Calculated properties

Cd4Ti8N7 (P-3m1) by DFT (r2SCAN) → volume 12.2 Å³/atom
rhombohedral AlTc<sub>2</sub>Mo<sub>2</sub>Ti<sub>2</sub> (R-3m) by DFT (r2SCAN) → mean energy of a set of vacancies 2.18 eV
orthorhombic ZnBaLi<sub>4</sub> (0 1 0) (Pmmm) by RPBE (remark: on the LiBa side of (010), nearest to Li) → barrier to splitting gaseous N2 in RPBE 0.03 eV
orthorhombic ordered ZnSn<sub>0.5</sub>Ge<sub>0.5</sub>N<sub>2</sub> (Pna2<sub>1</sub>) by r2SCAN+rVV10 → formation energy -0.26 eV/atom